DFT results

Crystal & Space group & Theory & Result \\
\hline
GdCrSeO6 & P-31c, trigonal & r2SCAN+U & occupation n_4p per Se atom 1.4; selenium 4p band centre (filled states only, valence band top at zero) -7.14 eV; occupation n_2p per O atom 4.9; oxygen 2p band centre (filled states only, valence band top at zero) -3.40 eV \\
NbVP & P-62m & DFT (r2SCAN) & mean net atomic charge of Nb from Bader analysis 0.95 e; mean net atomic charge of V from Bader analysis 0.78 e; mean net atomic charge of P from Bader analysis -1.73 e \\
Sc4NiB14 & P4/mnc, tetragonal & DFT (r2SCAN) & main component V_zz of the EFG tensor at Sc -2.24 ×10²¹ V/m²; η_Q(Sc) 0.21; size of the Sc NMR quadrupolar coupling C_Q 11.9 MHz; highest NQR transition frequency for Sc 2.54 MHz; main component V_zz of the EFG tensor at Ni 4.68 ×10²¹ V/m²; η_Q(Ni) 0.00 \\
MoCrIr6 & P4/mmm, tetragonal & DFT (r2SCAN) & density of states at the Fermi energy including spin-orbit interaction 0.61 per eV per atom \\